Calculated properties

Within r²SCAN, Cu8ZnSi in I4/mmm is found to have a density of 8.36 g/cm³, an energy above competing phases of 90 meV/atom, a cohesive energy of 3.71 eV/atom and a states at Fermi level of 0.27 per eV per atom.
Within r²SCAN, N12Zr11 in No. 164 is found to have a density of 6.94 g/cm³, an energy above competing phases of 58 meV/atom, a cohesive energy of 7.07 eV/atom and a states at Fermi level of 0.26 per eV per atom.
As4CsRu4Sr in No. 123 was studied in r²SCAN, where its density equals 6.91 g/cm³, its cohesive energy equals 4.55 eV/atom and its states at Fermi level equals 0.38 per eV per atom.
Within r²SCAN+rVV10, HfS2 in No. 62 is found to have a density of 6.01 g/cm³, an energy above competing phases of 13 meV/atom and a cohesive energy of 6.07 eV/atom. Experiment gives HfS2 (P-3m1) a density of 6.03 g/cm³.
AlCNSi in No. 156 was studied in r²SCAN+rVV10, where its density equals 3.25 g/cm³, its energy above competing phases equals 34 meV/atom and its cohesive energy equals 6.23 eV/atom.
La8Ni2RuCu in Pm was studied in r²SCAN+rVV10, where its density equals 7.15 g/cm³, its energy above competing phases equals 11 meV/atom, its cohesive energy equals 4.74 eV/atom and its states at Fermi level equals 0.89 per eV per atom.
FPb26RbSe26 in No. 107 was studied in HSEsol, where its density equals 8.17 g/cm³ and its energy above competing phases equals 22 meV/atom.
AgBr32Ca16Cs15I16 in No. 8 was studied in r²SCAN0, where its density equals 3.87 g/cm³ and its energy above competing phases equals 18 meV/atom.
PdTe10Ti5 in No. 8 was studied in r²SCAN, where its density equals 5.84 g/cm³, its cohesive energy equals 3.90 eV/atom and its states at Fermi level equals 0.366 per eV per atom.
Within r²SCAN, As8Au2CuLa4 in No. 8 is found to have a density of 7.62 g/cm³, an energy above competing phases of 38 meV/atom, a cohesive energy of 4.27 eV/atom and a states at Fermi level of 0.50 per eV per atom.
Within r²SCAN, alpha-Ga2O3 in R-3c is found to have a density of 6.46 g/cm³, an energy above competing phases of 18 meV/atom and a cohesive energy of 4.91 eV/atom. In experiments on it, the density is 6.44 g/cm³ (corundum, calculated from unit cell). In experiments on Ga2O3 (β, monoclinic, C2/m), the cohesive energy is 4.9031 eV per atom (0 K).
Within r²SCAN, CoIr2Mg2Ni in No. 63 is found to have a density of 10.45 g/cm³, an energy above competing phases of 41 meV/atom, a cohesive energy of 4.76 eV/atom and a states at Fermi level of 0.62 per eV per atom.
Within r²SCAN, B8Br3Ir6Pt2 in No. 2 is found to have a density of 8.66 g/cm³, an energy above competing phases of 59 meV/atom, a cohesive energy of 5.94 eV/atom and a states at Fermi level of 0.09 per eV per atom.
MnO6SrTe in No. 149 was studied in r²SCAN, where its density equals 5.02 g/cm³, its energy above competing phases equals -68 meV/atom and its cohesive energy equals 4.75 eV/atom.
Within r²SCAN, N5NaSc5 in No. 123 is found to have a density of 3.72 g/cm³, an energy above competing phases of 136 meV/atom, a cohesive energy of 5.94 eV/atom and a states at Fermi level of 0.13 per eV per atom.
Within r²SCAN+rVV10, Ac3BiS3 in P213 is found to have a density of 7.91 g/cm³, an energy above competing phases of 82 meV/atom and a cohesive energy of 5.44 eV/atom.
Within r²SCAN, CaGa3NiY in No. 115 is found to have a density of 5.39 g/cm³, an energy above competing phases of 14 meV/atom, a cohesive energy of 3.87 eV/atom and a states at Fermi level of 0.52 per eV per atom.
FePRu in No. 189 was studied in r²SCAN, where its density equals 8.14 g/cm³, its cohesive energy equals 5.19 eV/atom and its states at Fermi level equals 0.362 per eV per atom.
CaN2Zr in No. 166 was studied in r²SCAN, where its density equals 4.98 g/cm³, its energy above competing phases equals -158 meV/atom and its cohesive energy equals 6.10 eV/atom.
BiK3S3 in No. 198 was studied in r²SCAN, where its density equals 3.29 g/cm³, its energy above competing phases equals -68 meV/atom and its cohesive energy equals 3.10 eV/atom.
Ge16Hf6ScTa in No. 5 was studied in r²SCAN, where its density equals 9.65 g/cm³, its energy above competing phases equals 28 meV/atom, its cohesive energy equals 5.12 eV/atom and its states at Fermi level equals 0.28 per eV per atom.
Ca2MgCdS4 in P2/m was studied in r²SCAN+rVV10, where its density equals 3.46 g/cm³ and its cohesive energy equals 4.30 eV/atom.
Al2Cu3 in No. 139 was studied in r²SCAN, where its density equals 6.49 g/cm³, its energy above competing phases equals 17 meV/atom, its cohesive energy equals 3.99 eV/atom and its states at Fermi level equals 0.22 per eV per atom. Experiment gives Al2Cu3 (δ) a density of 6.25 g/cm³.
Within r²SCAN, CrNbO4 in P-421m is found to have a density of 5.33 g/cm³, an energy above competing phases of -13 meV/atom and a cohesive energy of 6.26 eV/atom.